When manganese aluminum (MnAl) (Pmma) is calculated with r2SCAN, the CIE 1976 lightness is 79, the a* value is 4, the CIE 1976 b* coordinate is 5 and the C* value in CIELAB color space is 6.

We ran r2SCAN on In₄AuBa₅ (P4/mmm) and found that its CIE 1976 lightness is 83, its a* value is -3, its CIE 1976 b* coordinate is 5 and its C* value in CIELAB color space is 6.